crystal	space group	method	result
rhombohedral AgBPdPt	No. 160	r2SCAN	n(Pd 4d) per atom summed over filled states 9.2; occupied Pd 4d band center relative to the Fermi level -3.42 eV; n(Pt 5d) per atom summed over filled states 8.9; occupied Pt 5d band center relative to the Fermi level -4.04 eV; n(Ag 4d) per atom summed over filled states 9.9; occupied Ag 4d band center relative to the Fermi level -4.26 eV
monoclinic C3NO2Zr6	No. 12	r2SCAN	dip position in the reflection spectrum 410 nm; dip reflectivity R_dip 19 %
WSeS	P-3m1	r2SCAN+rVV10	K_0 56 GPa
monoclinic CuMgO7P2	No. 5	r2SCAN	effective mass of holes at 2° to the a-axis 10 m0; m_h* along b 12 m0; effective hole mass along a direction tilted 2° from the normal to the a–b plane 44 m0